Simulation summary

- 4H-carborundum in P6_3mc, Ru_{i}, overall spin moment 1 μB when the defect charge is +1, 0 μB when it is 0, metastable arrangement when it is +1: DFT-HSE06 (remark: one charge is never the lowest (negative U)) mass-weighted lattice relaxation ΔQ between the +1 and 0 charge states 1.11 amu^½ Å, max. atomic displacement, +1/0 0.08 Å
- monoclinic gallium sesquioxide, Ca_{Ga}-Cl_{O} pair, lowest-energy configuration for each charge state: HSEsol (remark: not checked against measurements) trace of the relaxation volume tensor for q = +2, EF at the VBM 19.0 Å^3, relaxation volume at charge +2, Fermi level at the bottom of the conduction band 33.2 Å^3
- monoclinic hafnium(IV) oxide in P2_1/c, Y_{Hf}-Cu_{i} pair, charge +2, atom: Y with 7 O at 2.16 to 2.34 Å, part of the defect: DFT-r2SCAN ground-state q_Bader(Y) 2.24 e
- Ni2Al3 in P-3m1, Zn_{Al}, lowest-energy inequivalent site: DFT-r2SCAN QTAIM atomic charge q(Zn) -0.03 e, magnetic moment on the Zn atom 0 μ_B, trace of the relaxation volume tensor -0.4 Å^3, shortest zinc-nickel distance 2.45 Å, shortest zinc-aluminum distance 2.67 Å
- gaseous SbEt3, name: triethylantimony: binary-encounter-Bethe (BEB) theory on G0W0 levels//ωB97X-D3(BJ) (remark: this method missed its lab check) maximum total electron ionization cross section σ_max 23.9 Å²
- Ge(111), with one H on each top Ge atom, etch step (*Ge)GeF3 + HF(g) + NH3(g) → *GeH + GeF4(g) + NH3(g) (HF breaking the last Ge-Ge back bond, with NH3 as the proton's relay; once the site has reacted with 2 HF), 1.25 nm² cell: HSE06-D3(BJ)//r²SCAN+rVV10 with a ωB97M-V cluster correction (remark: not checked against measurements) coadsorption energy E_coads of both reactant molecules (negative = bound) -1.01 eV
- amorphous Al2O3 with 7.2 OH groups/nm², N atom (in a molecule with no bond to the surface; bonded to 2 C and Si; accepting an H bond from O) of intact adsorbed SiMe3(NEt2), coverage 0.90 × 10¹⁴ cm⁻²: HSE06 ΔSCF on r²SCAN+rVV10 geometries (remark: not checked against measurements; one small patch, and a learned potential made the glass; the surface is metastable, as it has a lower form) core-level N 1s binding-energy shift (relative to N bonded to 2 C and Si in gaseous SiMe3(NEt2)) 0.21 eV
- the reaction Rh(MeCp)(chd)(g) + 11/2 O3(g) → Rh(s) + C6H6(g) + 6 CO2(g) + 9/2 H2O(g), chd: 1,3-cyclohexadiene: optB88-vdW//rev-vdW-DF2 (remark: this method missed its lab check, putting depositions too far uphill) electronic reaction energy ΔEr -42.44 eV, Gibbs reaction energy at 200 °C, all gases at 1 bar each -45.59 eV, Gibbs reaction energy at 300 °C, all gases at 1 bar each -46.29 eV, Gibbs reaction energy at 400 °C, all gases at 1 bar each -46.98 eV
- Si(100)-(2×1), with one Br on each dimer atom, one impact of a neutral 25 eV Br atom, incident along the normal, on a line that passes 0.93 Å from Br 2.1 Å above the top and 0.70 Å from Si at the top, slab at 0 K, depths below the host's highest atom, negative above it: r²SCAN molecular dynamics (remark: one trajectory, not a mean) increase in potential energy at t = 45.9 fs 3.39 eV, increase in potential energy at t = 58.8 fs 1.46 eV, increase in potential energy at t = 124.1 fs 11.08 eV, increase in potential energy at t = 268.8 fs 12.60 eV, increase in potential energy at t = 367.8 fs 12.70 eV, increase in potential energy at t = 535.8 fs 9.04 eV
- gaseous 1-methylcyclopentadiene (MeCpH), C atom (bonded to H and 2 C; C-C 1.35 to 1.46 Å; the higher in binding energy of 2 such), isolated molecule: CCSD(T) with a fixed core hole on r²SCAN+rVV10 geometries ΔEB(C 1s) relative to C bound to 4 H in CH4(g) -0.60 eV
- indium gallium oxide (amorphous, 1 In per 5 Ga), Ga atom (bonded to 5 O; to 4 O without the defect; 3.27 Å from the defect) at interstitial H (charge -1; as a hydroxyl; nearest metals Ga at 2.6 Å, In at 2.7 Å, Ga at 2.8 Å, Ga at 2.9 Å and Ga at 3.2 Å): DFT-r2SCAN (remark: not checked against measurements; a learned potential made the glass; metals trap two of the electrons, and in HSE06 such forms are almost never as stable as charge +1; includes a lasting rearrangement of the glass; without the cell's charged background, about 0.2 eV higher per unit of positive charge; with the core hole its sign may differ) ΔEB(Ga 1s, initial state) with respect to the pristine-film Ga average -0.02 eV, initial-state Ga 1s core-level shift (CLS) from the same atom's binding energy in the pristine structure -0.20 eV
- ZrO2:(Sr,W) in the polar Pca2₁ phase, on 6.25% and 6.25% of cation sites respectively, at zero stress, single quasirandom Zr28Sr2W2O64 supercell without domain walls, tensor axes: 1 long axis, 3 along P (P = 0 in fluorite): r²SCAN+rVV10 (remark: not checked against measurements; uncertain, as one strain is very soft) piezoelectric coefficient d33 -4.0 pm/V, piezoelectric coefficient d31 -5.4 pm/V, piezoelectric coefficient d32 -2.7 pm/V, piezoelectric coefficient d15 -3.8 pm/V, piezoelectric coefficient d24 10.3 pm/V